First-principles data

Within rev-vdW-DF2, Sr2PtPd3 (space group R-3m) is found to have a heat of formation of -0.72 eV per atom.
Within r2SCAN+SOC, rhombohedral BeCd2Te5Zn2 (space group R3m) (remark: doubtful: it includes the strain energy of another functional's geometry) is found to have a heat of formation of -0.48 eV per atom.